According to LAK, the (100) face of Hf1 O4 Sn1 (space group Cmmm) (10.2 Å film) has an electron affinity χ of 5.80 eV. At the DFT (LDA) level, the (100) face of t-hafnia (3.6 Å film) shows an electron affinity χ of 2.73 eV. In the lab, HfO2 (phase not stated) shows an electron affinity of 2.5 eV. According to DFT-HSE06, the (112̄0) face of wurtzite aluminum arsenide (6.0 Å film) has an electron affinity χ of 4.28 eV. As measured, AlAs (F-43m) has an electron affinity of 3.5 eV (300 K). According to PBE0@PBE, As substituting for P (site 3 of 3) in a sheet of SiP (1 in 18) (remark: doubtful) has an electron affinity χ of 3.17 eV. According to DFT-r2SCAN, a freestanding sheet of ordered GeS₀.₅Se₀.₅ (space group P2₁/m) (1 layer) has an electron affinity χ of 3.26 eV. At the r2SCAN+rVV10 level, the (101̄1) face of As2 Ca1 Zn2 (space group P3̄m1) (12.9 Å film) shows an electron affinity χ of 3.86 eV. At the DFT-PBEsol level, the (110) surface of tetragonal SrC2 (space group I4/mmm) (5.8 Å film) shows an electron affinity χ of 2.78 eV. At the vdW-DF-C09 level, the (010) face of As1 Ga1 In2 P2 (space group Imm2) (18.4 Å film) shows an electron affinity χ of 3.99 eV.